crystal; space group; case; theory; volume [Å³ per atom]
Ni2IrRu3; P3m1, trigonal; -; HSE06 hybrid DFT; 13
Cd3Mg2S4Se; Imm2, orthorhombic; -0.75% biaxial strain in the (001) plane; r2SCAN-L; 25
InCdBiBr5Cl; P1; -; r2SCAN+SOC; 36
molybdenum trisulphide; Imma, orthorhombic; -; PET-MAD-S 1.6 (machine-learned potential); 19
AlBa3O; Pm-3m, cubic; -; PET-OMAD-S (machine-learned potential); 32
BaPdZn2; R-3m; +1.2% biaxial strain in the (0001) plane; r2SCAN meta-GGA; 25
Cd2RuTa3; P4/mmm, tetragonal; -; r2SCAN meta-GGA; 18
GaV5; Cmmm, orthorhombic; -; r2SCAN+D3(BJ)-ATM; 13